## β-Si3N4(0001) slab terminated by 6.0 NH2 and 6.0 NH per square nanometer of surface, Hf atom (in a molecule with no bond to the surface; bonded to 2 Cl and 10 C) of intact adsorbed HfCp2Cl2, coverage 0.67 × 10¹⁴ cm⁻²
PBEsol ΔSCF on r²SCAN+rVV10 geometries results
remark: its lab check passed, but had no case like this; its calibration, in a metal, may not carry over; less sure for a transition metal in a compound
BE(Hf 4f7/2) relative to E_vac of the surface prior to adsorption (single-line experimental calibration): 20.78 eV

## bare, unpassivated (001) surface of the monoclinic polymorph of HfO2, surface Hf atom (bonded to 5 O, and to F of the adsorbate; 0.8 Å below the adsorbate-free surface's top heavy atom) beside reacted F2 (split into 2 × F (on Hf)), coverage 0.95 × 10¹⁴ cm⁻²
HSE06 ΔSCF on r²SCAN+rVV10 geometries results
remark: its lab check passed, but had no case like this; the surface is metastable, as it has a lower form; its calibration, in a metal, may not carry over; other products may be lower; less sure for a transition metal in a compound
BE(Hf 4f7/2) relative to E_vac of the surface prior to adsorption (single-line experimental calibration): 22.08 eV

## bare θ-TaN(0001), ending in Ta, Hf atom (in Cl2Hf; bonded to 2 Cl, and to 3 Ta of the surface) of reacted HfCl4 (split into Cl2Hf (on Ta) and 2 × Cl (on Ta)), coverage 1.12 × 10¹⁴ cm⁻²
RPBE ΔSCF on r²SCAN+rVV10 geometries results
remark: its lab check passed, but had no case like this; the surface is metastable, as it has a lower form; its calibration, in a metal, may not carry over; other products may be lower; less sure for a transition metal in a compound
Hf 4f7/2 core-level binding energy (CLBE, Fermi-level reference, aligned to one measured peak): 14.76 eV

## α-cristobalite SiO2(101) surface with 4.9 F atoms per nm², Hf atom (bonded to 4 N, and to F of the surface) of intact adsorbed Hf(NEtMe)4, coverage 0.61 × 10¹⁴ cm⁻²
HSE06 ΔSCF on r²SCAN+rVV10 geometries results
remark: its lab check passed, but had no case like this; its calibration, in a metal, may not carry over; less sure for a transition metal in a compound
BE(Hf 4f7/2) relative to E_vac of the surface prior to adsorption (single-line experimental calibration): 21.34 eV

## monoclinic ZrO2(-111) hydroxylated to 4.5 bridged OH groups/nm², Hf atom (in C6H16HfN2; bonded to 2 N, and to 4 O of the surface) of the adsorbed product of the step O-H* + O-Hf(NEtMe)3* → (O)2Hf(NEtMe)2* + HNEtMe (earlier: Hf(NEtMe)4 binds at O-H and loses NEtMe as HNEtMe), coverage 0.75 × 10¹⁴ cm⁻²
r²SCAN ΔSCF on r²SCAN+rVV10 geometries results
remark: its lab check passed, but had no case like this; its calibration, in a metal, may not carry over; the product may have lower forms; less sure for a transition metal in a compound
BE(Hf 4f7/2) relative to E_vac of the surface prior to adsorption (single-line experimental calibration): 19.92 eV

## buckled-dimer Si0.5Ge0.5(100)p(2×2) surface without adsorbates, Hf atom (bonded to 4 N, and to 2 Ge of the surface) of intact adsorbed Hf(NMe2)4, coverage 0.82 × 10¹⁴ cm⁻²
PBEsol ΔSCF on r²SCAN+rVV10 geometries results
remark: its lab check passed, but had no case like this; one random arrangement of the alloy; its calibration, in a metal, may not carry over; a bond of the surface opens; less sure, as electrons probably drifted into a level that the hole pulls down; less sure for a transition metal in a compound
BE(Hf 4f7/2) relative to E_vac of the surface prior to adsorption (single-line experimental calibration): 20.43 eV

## a-Si2N2O with 1.7 NH2/nm², 3.4 OH/nm² and 3.4 NH/nm², Hf atom (bonded to 4 I, and to O of the surface) of intact adsorbed HfI4, coverage 0.85 × 10¹⁴ cm⁻²
HSE06 ΔSCF on r²SCAN+rVV10 geometries results
remark: its lab check passed, but had no case like this; one small patch, and a learned potential made the glass; the surface is metastable, as it has a lower form; its calibration, in a metal, may not carry over; a bond of the surface opens; less sure for a transition metal in a compound
BE(Hf 4f7/2) relative to E_vac of the surface prior to adsorption (single-line experimental calibration): 21.12 eV

## clean AlN(10-10) surface, Hf atom (bonded to 4 N, and to 2 N of the surface) of intact adsorbed Hf(NEtMe)4, coverage 0.59 × 10¹⁴ cm⁻²
PBEsol ΔSCF on r²SCAN+rVV10 geometries results
remark: its lab check passed, but had no case like this; partly dissociated, with a bond stretched by over 18%; its calibration, in a metal, may not carry over; at best metastable, as a reacted form is lower; less sure for a transition metal in a compound
BE(Hf 4f7/2) relative to E_vac of the surface prior to adsorption (single-line experimental calibration): 21.31 eV